Computed values

## hydroxylated m-HfO$_{2}$($\bar{1}$11) (2.3 terminal and 2.3 bridging OH nm⁻²) after exchange of 4.6 OH nm⁻² for Cl, 1.31 nm² cell
HSE06//r²SCAN+rVV10 results
vacuum level offset between the modified and unmodified surfaces (modified minus unmodified), referenced to the bulk-like region of the slab: 1.05 eV